## Ca2LiAsO [P4/mmm, No. 123]
PBEsol+D3 results
bulk modulus: 70 GPa

## ZnCd2SeTe2 [I-4m2, No. 119]
PBEsol results
atomic volume: 30.1 Å3/atom

## Al4CuAg2Ir [P3m1, No. 156]
MS2 results
D(E) averaged from about 0.2 eV below to about 0.2 eV above EF: 0.232 states/eV per atom

## ScRbF2Cl2 [P4/mmm, No. 123]
r2SCAN+D3(BJ) results
atomic volume: 22.9 Å3/atom